ThSi (Pnma, No. 62) by r²SCAN+rVV10 -> equilibrium crystal shape (ECS) elongation 1.12, Wulff shape flatness 1.05, fractional area of the dominant set of symmetry-equivalent faces on the Wulff polyhedron 20 %, weighted surface energy of the Wulff shape 1.452 J m-2, E$_{f}$ of a 5 nm nanoparticle -0.450 eV/atom, Wadell sphericity of the Wulff polyhedron 0.95
In$_{2}$Pt$_{2}$K (I4/mmm, No. 139) by r²SCAN+rVV10 -> equilibrium crystal shape (ECS) elongation 1, Wulff shape flatness 1.04, fractional area of the dominant set of symmetry-equivalent faces on the Wulff polyhedron 37 %, weighted surface energy of the Wulff shape 0.85 J m-2, E$_{f}$ of a 5 nm nanoparticle -0.269 eV/atom, Wadell sphericity of the Wulff polyhedron 0.96
Ba3Nb16O23 (Cmmm) by r²SCAN -> equilibrium crystal shape (ECS) elongation 1.21, Wulff shape flatness 1.49, fractional area of the dominant set of symmetry-equivalent faces on the Wulff polyhedron 40 %, weighted surface energy of the Wulff shape 1.182 J m-2, E$_{f}$ of a 5 nm nanoparticle -2.492 eV/atom, Wadell sphericity of the Wulff polyhedron 0.84
In$_{3}$Sr$_{7}$O$_{2}$ (Cmmm, No. 65) by r²SCAN -> equilibrium crystal shape (ECS) elongation 1.04, Wulff shape flatness 1.08, fractional area of the dominant set of symmetry-equivalent faces on the Wulff polyhedron 22 %, weighted surface energy of the Wulff shape 0.64 J m-2, E$_{f}$ of a 5 nm nanoparticle -1.162 eV/atom, Wadell sphericity of the Wulff polyhedron 0.94